Simulation summary

matlockite PbFCl [P4/nmm] by revPBE+D3(BJ) → Voigt–Reuss–Hill shear modulus 19.69 GPa, E_Hill 52.52 GPa, C11 79.11 GPa, C12 36.94 GPa, C13 42.03 GPa